First-principles data

r²SCAN+rVV10 run on NpGaBr4 [Imma, No. 74] finished: formation enthalpy = -1.36 eV per atom
r²SCAN+U+rVV10 run on RbK2CrCl6 [P21/c] finished: formation enthalpy = -1.93 eV per atom